Relaxed structures from a DFT study of atomic O adsorbed on Si-terminated tetragonal WSi2(112) precovered with 14.5 O per nm²

They can include metastable forms and reference structures, such as a clean host or a free molecule. Learned potentials proposed many of the starting structures, and made any amorphous part.

A slab (O19Si60W24), relaxed in rev-vdW-DF2 with the first 48 atoms held:
103
Lattice="12.8777 0 0 -3.2607 9.6582 0 0 0 22.5" pbc="T T F"
Si 3.079 3.092 6
Si 9.518 3.092 6
Si -0.154 6.311 6
Si 6.285 6.311 6
Si 3.051 9.531 6
Si 9.49 9.531 6
Si 5.51 2.3 6.67
Si 11.949 2.3 6.67
Si 2.276 5.519 6.67
Si 8.715 5.519 6.67
Si -0.957 8.739 6.67
Si 5.482 8.739 6.67
W 1.479 1.485 7.322
W 7.918 1.485 7.322
W 4.685 4.705 7.322
W 11.124 4.705 7.322
W 1.451 7.924 7.322
W 7.89 7.924 7.322
Si 3.887 0.671 7.973
Si 10.326 0.671 7.973
Si 0.654 3.89 7.973
Si 7.093 3.89 7.973
Si 3.86 7.109 7.973
Si 10.299 7.109 7.973
Si 3.085 3.098 8.643
Si 9.524 3.098 8.643
Si -0.148 6.317 8.643
Si 6.29 6.317 8.643
Si 3.057 9.537 8.643
Si 9.496 9.537 8.643
W 5.493 2.283 9.294
W 11.932 2.283 9.294
W 2.26 5.503 9.294
W 8.699 5.503 9.294
W -0.973 8.722 9.294
W 5.465 8.722 9.294
Si 1.462 1.468 9.946
Si 7.901 1.468 9.946
Si 4.668 4.688 9.946
Si 11.107 4.688 9.946
Si 1.435 7.907 9.946
Si 7.874 7.907 9.946
Si 3.893 0.676 10.616
Si 10.332 0.676 10.616
Si 0.66 3.896 10.616
Si 7.099 3.896 10.616
Si 3.866 7.115 10.616
Si 10.304 7.115 10.616
W 9.524 3.098 11.197
W -0.148 6.303 11.202
W 6.289 6.351 11.224
W 3.048 9.528 11.172
W 3.079 3.124 11.263
W 9.508 9.498 11.258
Si 8.797 5.475 11.93
Si 11.867 2.199 12.008
Si 5.53 2.308 12.02
Si 2.172 5.477 12.036
Si -0.969 8.723 12.096
Si 5.32 8.694 12.177
Si 1.641 1.447 12.516
Si 4.845 4.679 12.452
Si 1.59 7.953 12.53
Si 7.972 1.617 12.55
Si -1.603 4.752 12.608
Si 7.793 8.105 12.596
W 4.043 0.638 13.174
W 10.169 0.727 13.217
W 7.147 3.974 13.18
W 3.804 6.986 13.198
W 0.614 3.784 13.268
W 10.484 7.069 13.317
O 8.401 7.324 14.006
O 6.043 0.663 14.413
O -0.322 7.03 14.531
O -0.005 2.652 14.728
O 9.369 3.902 14.734
O 6.822 5.242 14.689
O 3.542 5.895 14.808
Si 3.105 8.729 14.91
Si 6.58 2.215 14.966
Si 3.848 2.272 15.01
Si 2.282 4.865 15.027
Si 0.327 8.598 15.012
Si 5.987 8.956 15.043
Si 11.782 1.402 15.059
Si 9.41 2.266 15.139
Si -0.097 5.451 15.124
Si 10.055 5.366 15.204
Si -2.352 8.791 15.184
Si 7.617 6.506 15.269
O 2.809 3.396 15.551
O 12.745 0.227 15.77
O 1.754 8.388 15.842
O 4.503 8.926 15.782
O 7.926 2.072 15.909
O 5.226 2.593 15.86
O 6.665 7.678 15.855
O -1.429 5.112 16.041
O -0.953 8.993 16.027
O 1.226 5.495 16.13
O 10.698 2.037 16.186
O 8.875 6.04 16.193

A slab (O19Si60W24), relaxed in rev-vdW-DF2 with the first 48 atoms held:
103
Lattice="12.8777 0 0 -3.2607 9.6582 0 0 0 22.5" pbc="T T F"
Si 3.079 3.092 6
Si 9.518 3.092 6
Si -0.154 6.311 6
Si 6.285 6.311 6
Si 3.051 9.531 6
Si 9.49 9.531 6
Si 5.51 2.3 6.67
Si 11.949 2.3 6.67
Si 2.276 5.519 6.67
Si 8.715 5.519 6.67
Si -0.957 8.739 6.67
Si 5.482 8.739 6.67
W 1.479 1.485 7.322
W 7.918 1.485 7.322
W 4.685 4.705 7.322
W 11.124 4.705 7.322
W 1.451 7.924 7.322
W 7.89 7.924 7.322
Si 3.887 0.671 7.973
Si 10.326 0.671 7.973
Si 0.654 3.89 7.973
Si 7.093 3.89 7.973
Si 3.86 7.109 7.973
Si 10.299 7.109 7.973
Si 3.085 3.098 8.643
Si 9.524 3.098 8.643
Si -0.148 6.317 8.643
Si 6.29 6.317 8.643
Si 3.057 9.537 8.643
Si 9.496 9.537 8.643
W 5.493 2.283 9.294
W 11.932 2.283 9.294
W 2.26 5.503 9.294
W 8.699 5.503 9.294
W -0.973 8.722 9.294
W 5.465 8.722 9.294
Si 1.462 1.468 9.946
Si 7.901 1.468 9.946
Si 4.668 4.688 9.946
Si 11.107 4.688 9.946
Si 1.435 7.907 9.946
Si 7.874 7.907 9.946
Si 3.893 0.676 10.616
Si 10.332 0.676 10.616
Si 0.66 3.896 10.616
Si 7.099 3.896 10.616
Si 3.866 7.115 10.616
Si 10.304 7.115 10.616
W 9.524 3.109 11.198
W -0.142 6.306 11.187
W 6.273 6.337 11.242
W 3.045 9.528 11.176
W 9.495 9.509 11.229
W 3.066 3.1 11.307
Si 11.861 2.231 12.023
Si 2.177 5.508 12.011
Si 8.769 5.56 11.956
Si -0.897 8.668 11.963
Si 5.532 2.27 12.056
Si 5.372 8.686 12.156
Si 1.422 1.512 12.498
Si 4.851 4.635 12.456
Si 8.006 1.6 12.552
Si 11.251 4.802 12.579
Si 1.601 7.969 12.565
Si 7.999 8.022 12.722
W 10.222 0.711 13.197
W 0.601 3.861 13.22
W 7.182 3.991 13.175
W 3.817 6.977 13.186
W 10.44 7.134 13.237
W 4.029 0.63 13.268
O 1.867 0.873 14.011
O 6.088 0.653 14.436
O 6.992 5.491 14.465
O -0.234 7.041 14.566
O -0.026 2.768 14.698
O 9.344 3.905 14.66
O 3.528 5.853 14.756
Si 3.181 8.715 14.915
Si -2.167 9.185 14.915
Si 6.654 2.224 14.966
Si 2.284 4.795 15.037
Si 7.905 6.712 15.043
Si 6.112 8.98 15.013
Si 11.821 1.472 15.06
Si 3.967 2.306 15.101
Si 9.457 2.272 15.09
Si 10.05 5.37 15.122
Si -0.062 5.462 15.118
Si 0.422 8.544 15.107
O 2.896 3.387 15.644
O -0.073 0.338 15.742
O 4.625 8.843 15.729
O 6.956 7.812 15.795
O 8.001 2.032 15.888
O 5.35 2.619 15.925
O 1.871 8.352 15.897
O -1.435 5.111 15.951
O -0.895 9.003 15.998
O 1.242 5.439 16.149
O 8.946 6.077 16.144
O 10.724 2.103 16.162

A slab (O18Si60W24), relaxed in rev-vdW-DF2 with the first 48 atoms held:
102
Lattice="12.8777 0 0 -3.2607 9.6582 0 0 0 22.5" pbc="T T F"
Si 3.079 3.092 6
Si 9.518 3.092 6
Si -0.154 6.311 6
Si 6.285 6.311 6
Si 3.051 9.531 6
Si 9.49 9.531 6
Si 5.51 2.3 6.67
Si 11.949 2.3 6.67
Si 2.276 5.519 6.67
Si 8.715 5.519 6.67
Si -0.957 8.739 6.67
Si 5.482 8.739 6.67
W 1.479 1.485 7.322
W 7.918 1.485 7.322
W 4.685 4.705 7.322
W 11.124 4.705 7.322
W 1.451 7.924 7.322
W 7.89 7.924 7.322
Si 3.887 0.671 7.973
Si 10.326 0.671 7.973
Si 0.654 3.89 7.973
Si 7.093 3.89 7.973
Si 3.86 7.109 7.973
Si 10.299 7.109 7.973
Si 3.085 3.098 8.643
Si 9.524 3.098 8.643
Si -0.148 6.317 8.643
Si 6.29 6.317 8.643
Si 3.057 9.537 8.643
Si 9.496 9.537 8.643
W 5.493 2.283 9.294
W 11.932 2.283 9.294
W 2.26 5.503 9.294
W 8.699 5.503 9.294
W -0.973 8.722 9.294
W 5.465 8.722 9.294
Si 1.462 1.468 9.946
Si 7.901 1.468 9.946
Si 4.668 4.688 9.946
Si 11.107 4.688 9.946
Si 1.435 7.907 9.946
Si 7.874 7.907 9.946
Si 3.893 0.676 10.616
Si 10.332 0.676 10.616
Si 0.66 3.896 10.616
Si 7.099 3.896 10.616
Si 3.866 7.115 10.616
Si 10.304 7.115 10.616
W 9.522 3.1 11.197
W -0.15 6.303 11.204
W 6.284 6.351 11.215
W 3.051 9.527 11.18
W 3.079 3.121 11.26
W 9.513 9.506 11.25
Si 8.785 5.473 11.936
Si 11.868 2.206 11.988
Si 5.529 2.309 12.038
Si 2.167 5.466 12.031
Si -0.967 8.724 12.1
Si 5.32 8.687 12.191
Si 1.646 1.45 12.521
Si 4.835 4.678 12.452
Si 1.595 7.947 12.537
Si 7.799 8.128 12.533
Si 7.975 1.626 12.562
Si 11.254 4.762 12.613
W 4.048 0.628 13.184
W 10.173 0.739 13.206
W 7.139 3.986 13.197
W 3.802 6.971 13.21
W 0.586 3.79 13.269
W 10.458 7.083 13.31
O 8.377 7.361 13.947
O 6.083 0.627 14.457
O -0.352 7.024 14.543
O 6.713 5.304 14.648
O -0.007 2.651 14.729
O 9.24 3.93 14.766
O 3.443 5.91 14.822
Si 3.131 8.687 14.934
Si 6.05 8.761 14.908
Si 6.584 2.195 14.985
Si 3.844 2.276 15.013
Si 2.207 4.849 15.04
Si 0.329 8.581 15.023
Si 11.768 1.412 15.058
Si 9.386 2.27 15.134
Si -0.196 5.436 15.135
Si 9.906 5.428 15.208
Si 7.413 6.664 15.194
Si -2.362 8.799 15.184
O 2.807 3.401 15.556
O 12.725 0.229 15.772
O 4.6 8.718 15.755
O 7.923 2.011 15.927
O 5.223 2.58 15.869
O 1.763 8.355 15.851
O -1.562 5.152 16.032
O -0.958 8.995 16.026
O 1.126 5.436 16.15
O 8.699 6.166 16.133
O 10.688 2.067 16.17
